hexagonal SrSn<sub>2</sub> (P6<sub>3</sub>mc) | r²SCAN | lightness (L*) 76 | a* coordinate in CIELAB color space 3 | b* -7 | metric chroma C*<sub>ab</sub> 8
TiNb2V2B6 (Cmmm) | r²SCAN | interband imaginary permittivity ε″ at 0.5 eV 73 | interband imaginary permittivity ε″ at 0.75 eV 53 | interband imaginary permittivity ε″ at 1 eV 42 | interband imaginary permittivity ε″ at 1.25 eV 33 | interband imaginary permittivity ε″ at 1.5 eV 28 | interband imaginary permittivity ε″ at 2 eV 19
rhombohedral Rb<sub>4</sub>Y<sub>3</sub>NpS<sub>8</sub> (R-3m) | r²SCAN+rVV10 | valence-band effective DOS at room temperature 1.1e+20 cm⁻³ | valence-band separation E<sub>v1</sub> − E<sub>v2</sub> within the VBM spin channel 0.00 eV | depth of the opposite-spin valence-band top below the VBM 1.77 eV
Rb2TmYTe4 (P2/m) | r²SCAN+rVV10 | effective mass of electrons along the crystallographic b axis 0.45 m_e | electron effective mass at 4° from the a axis 0.46 m_e | effective electron mass at 4° to the ab-plane normal 0.75 m_e
triclinic C<sub>24</sub>H<sub>24</sub>N<sub>2</sub>O<sub>2</sub> (P-1) | r²SCAN+rVV10 | E<sub>hull</sub> 193 meV/atom | E<sub>coh</sub> per atom 5.01 eV per atom | mass per unit volume 1.33 g/cm^3
monoclinic HgZr<sub>2</sub>Br<sub>4</sub> (C2/m) | r²SCAN+rVV10 | average atomic basin volume of mercury from Bader analysis 42.3 Å^3 | average atomic basin volume of zirconium from Bader analysis 16.0 Å^3 | average atomic basin volume of bromine from Bader analysis 30.9 Å^3
rhombohedral BaCa<sub>2</sub>YAu<sub>4</sub> (R-3m) | r²SCAN | calculated band gap including spin-orbit coupling 0.00 eV
HfTi2Pd2 (I4/mmm) | r²SCAN | hyperbolic window width 0.00 eV | mean imaginary dielectric constant ε₂ due to interband transitions at wavelengths of 800 to 2500 nm 48
monoclinic Rb<sub>2</sub>Ag<sub>2</sub>CaBr<sub>6</sub> (C2/m) | r²SCAN+rVV10 | average Bader charge of Rb 0.86 e | average Bader charge of Ag 0.47 e | average Bader charge of Ca 1.56 e | average Bader charge of Br -0.70 e
rhombohedral Eu<sub>3</sub>TcO<sub>6</sub> (R-3) | HSE06 | calculated energy band gap 0.00 eV
triclinic Li<sub>3</sub>V<sub>2</sub>(HPO<sub>4</sub>)<sub>2</sub>(PO<sub>4</sub>)<sub>2</sub> (P1) | HSE06 | calculated minimum vertical gap between the valence and conduction bands 1.76 eV
trigonal bismuth manganese oxynitrate (P312) | r²SCAN+U+rVV10 | net magnetization 0.00 μB per atom
tetragonal Hf<sub>3</sub>Co<sub>2</sub>Ir (P4/mmm) | r²SCAN | Hf 5d PDOS at E<sub>F</sub> (states/eV/Hf atom) 0.57 | Co 3d PDOS at E<sub>F</sub> (states/eV/Co atom) 0.18 | Ir 5d PDOS at E<sub>F</sub> (states/eV/Ir atom) 0.58
LaPd8Pt4 (I4/mmm) | r²SCAN | volume 16.8 A^3/atom
orthorhombic K<sub>2</sub>PbGeO<sub>4</sub> (Pmn2<sub>1</sub>) | r²SCAN | electron band mass 0.79 m_e
monoclinic K<sub>3</sub>TlY<sub>2</sub>O<sub>6</sub> (C2/m) | r²SCAN | principal EFG component V<sub>zz</sub> at the Tl site 11.0 ×10²¹ V/m² | η<sub>Q</sub>(Tl) 0.04 | principal EFG component V<sub>zz</sub> at the Y site 6.77 ×10²¹ V/m² | η<sub>Q</sub>(Y) 0.00
trigonal RbLiSeCl<sub>6</sub> (P312) | r²SCAN+rVV10 shifted to the HSE06 gap | long-wavelength refractive index 1.99 | ε<sub>inf</sub> 3.96 | index of refraction n for 589 nm light 2.10 | Δn(λ → ∞) 0.024 | double refraction for 589 nm light 0.037 | V<sub>d</sub> 11
orthorhombic BaLaCuTe<sub>3</sub> (Pnma) | r²SCAN+rVV10 | bulk elastic modulus 37 GPa
orthorhombic La<sub>3</sub>Mg<sub>2</sub>Au<sub>2</sub>Si<sub>4</sub> (Immm) | r²SCAN | modulus of elasticity in shear 52.0 GPa | elastic modulus (E) 129 GPa | lateral contraction ratio ν 0.24 | mass per unit volume 6.49 g/cm^3 | inverse volume compressibility 82.8 GPa | elastic anisotropy index Aᵁ 0.03
rhombohedral La<sub>2</sub>Rh<sub>3</sub>Cu (R-3m) | r²SCAN | interband imaginary permittivity ε″ at 0.5 eV 43 | interband imaginary permittivity ε″ at 0.75 eV 45 | interband imaginary permittivity ε″ at 1 eV 35 | interband imaginary permittivity ε″ at 1.25 eV 37 | interband imaginary permittivity ε″ at 1.5 eV 36 | interband imaginary permittivity ε″ at 2 eV 25
hexagonal Ti<sub>5</sub>AuSb<sub>3</sub> (P6<sub>3</sub>/mcm) | r²SCAN | formation energy per atom -0.57 eV per atom
orthorhombic TaNb<sub>3</sub>W<sub>4</sub> (Pmmm) | r²SCAN | Ta 5d electron count per atom (filled states) 4.0 | occupied Ta 5d band center relative to the Fermi level -2.12 eV | Nb 4d electron count per atom (filled states) 4.3 | occupied Nb 4d band center relative to the Fermi level -2.11 eV | W 5d electron count per atom (filled states) 4.9 | occupied W 5d band center relative to the Fermi level -1.98 eV
tetragonal Zr<sub>4</sub>CoCu (P4/mcc) | r²SCAN | modulus of elasticity in shear 17.0 GPa | elastic modulus (E) 48.5 GPa | lateral contraction ratio ν 0.43 | mass per unit volume 7.21 g/cm^3 | inverse volume compressibility 112 GPa | elastic anisotropy index Aᵁ 2.5
Zr5Zn4Al (P4/mmm) | r²SCAN (remark: metallic, and in good metals electrons carry most of the heat) | bulk/shear modulus ratio 2.87 | longitudinal speed of sound 4.99 km s⁻¹ | transverse sound velocity 2.43 km s⁻¹ | average sound speed v<sub>avg</sub> 2.73 km s⁻¹ | θ<sub>D</sub> 308 K | minimum lattice contribution to the thermal conductivity 0.78 W m⁻¹ K⁻¹